Cu6 Mo1 Nb1 (P4/mmm) by GGA-PBEsol -> E_f 0.2 eV per atom
ZrGe5N8 (R-3m) by GGA-PBEsol (remark: without LO-TO splitting) -> highest Γ-point phonon frequency 829 cm-1
Ag1 F5 Ga1 Rb1 (Pmmm) by LDA -> mean atomic volume 15 Å³ per atom
tricalcium tungstate (P2_1/c), +0.75% shear strain between [100] and [010] by GGA-PBEsol -> lowest ω_opt(Γ) (< 0 if imaginary) 72.44 cm-1, ⟨ε∞⟩ 4.424, long-wavelength refractive index n∞ averaged over polarisation directions 2.103
MgTa2C (R-3m) by GGA-PBEsol -> elastic tensor component C13 63.50 GPa, elastic tensor component C33 238.6 GPa, elastic tensor component C44 51.71 GPa, direction-averaged ωp 2.899 eV, bare in-plane plasma frequency ωp,ab 2.760 eV, free-carrier plasma energy in the c direction 3.158 eV
Pt2 Ru1 V1 (P4/mmm) by MS0 (remark: doubtful: it includes the strain energy of another functional's geometry) -> E_f -0.6 eV per atom
Ga2 N1 P1 (R3m), +3% biaxial strain in the (0001) plane, other dimensions held by HSE06 -> energy difference ΔE with respect to the unstrained lattice 23.79 meV/atom, mean in-plane stress σ∥ (positive = tensile) 7.296 GPa
Ga1 Sc1 Zr1 (I4mm) by r²SCAN -> mean atomic volume 21 Å³ per atom
La6Al2O (Fm-3m) by GGA-PBEsol -> DOS within ~0.2 eV of EF 1.014 states/eV per atom, polycrystalline shear modulus in the Voigt-Reuss-Hill approximation 27.15 GPa, Young's modulus E in the Hill approximation 66.92 GPa, elastic tensor component C11 79.66 GPa, elastic tensor component C12 22.71 GPa, elastic tensor component C44 26.30 GPa
AuMgCu2 (P4/mmm) by HISS -> calculated bandgap energy 0.0 eV
RbMgTlF4 (I4mm), -1.2% biaxial strain in the (001) plane by HSE06 -> calculated bandgap energy 5.3 eV
ZrTaNb2 (Fm-3m) by MACE-MPA-0 (machine-learned potential) -> mean atomic volume 19 Å³ per atom